When interstitial H near the interface of Al2O3 on GaN(0001) (5.1 Å into the GaN from interface 2, the N face, (000-1), of GaN against Al2O3, bonded to 1 N at charge +1, bonded to 3 Ga at charge -1) is calculated with HISS (remark: one site in one model; the same calculation in HSE06 missed its lab check), the trap energy ET − EV for the +1/-1 transition, with respect to the GaN valence band is 3.48 eV. When oxygen vacancy near the SiO2/GaN(1-100) interface (2-coordinated site (all Si) in amorphous SiO2, 4.3 Å away from interface 2) is calculated with TASK (remark: one site in one model; a metastable level in HSE06; not converged with the cell's size; the same calculation in HSE06 missed its lab check), the trap energy ET − EV for the +2/+1 transition, with respect to the GaN valence band is 2.25 eV.